| Compound | Symmetry | Case | Functional | Result |
|---|---|---|---|---|
| Ca2SnSb2 | C2/m | - | HSE06 hybrid DFT | density of states within about 0.4 eV of the Fermi energy 0.276 states/eV per atom |
| Ni6CuAgAl4 | I4/mmm | - | r2SCAN meta-GGA | bulk elastic modulus 171 GPa |
| monoclinic HgAg4Ge2S7 | Cc, no. 9 | Ag-site Cu (site 2 of 4), 1 in 8 | HSE06 hybrid DFT | calculated largest gap near EF 1.577 eV; calculated energy gap between occupied and unoccupied states 1.577 eV |
| YLaO2 | - | film with its surfaces parallel to the (11-20) planes, about 13 Å thick (on the ordered crystal's own axes) | HSE06 hybrid DFT | calculated band gap Eg 0.00 eV |
| trigonal Hf5SSe9 | P3m1, no. 156 | neutral vacancy on the Se sublattice (site 5 of 9), 45-atom cell, from the pure elements | MACE-MPA-0+D3(BJ) (machine-learned potential) | formation enthalpy 3.11 eV |
| Cu4Zn2Sn2SeS3Te4 | Cm | - | PET-MAD-S 1.6 (machine-learned potential) | cell volume per atom 24.5 Å³ per atom |
| orthorhombic ReWSe4 | Pmmn, no. 59 | 2D sheet, 3 layers | HSE06+D3(BJ) | calculated band gap Eg 0.00 eV |
| ZrW2MoS8 | Cm | - | DFT-LDA | density of states within about 0.4 eV of the Fermi energy 0.302 states/eV per atom |
| tetragonal VTaO5 | P4/nmm, no. 129 | vanadium-site Sn, 1 in 4 | GGA-PBEsol | ΔE_sub 5.52 eV |
| (1 1 0)-oriented orthorhombic InSc2Mg surface | Pmmm, no. 47 | 10.3 Å film | vdW-DF-cx | density of states within about 0.2 eV of the Fermi energy 1.310 states/eV per atom |
| hexagonal Ti6BSb2 | P-62m, no. 189 | Ti-site Hf (14-fold site), 1 in 18 | HISS | density of states within about 0.4 eV of the Fermi energy 0.271 states/eV per atom |
| cubic AlIn7 | Fm-3m, no. 225 | neutral vacancy on the In sublattice (next to 2 Al and 10 In), 32-atom cell, Al-rich | MACE-MPA-0 (machine-learned potential) | formation enthalpy 0.37 eV |